Computed values

We ran TASK on C on Hf's site near the interface of monoclinic HfO2(001) on amorphous SiO2 (interface 2, 0.4 Å deep in monoclinic HfO2, 7 bonds to O) (remark: one site in one model; includes a wider rearrangement of the stack; its depth differs with its charge; the same calculation in HSE06 missed its lab check) and found that its thermodynamic transition level ε(0/-2) referenced to the valence band maximum of monoclinic HfO2 is 3.82 eV.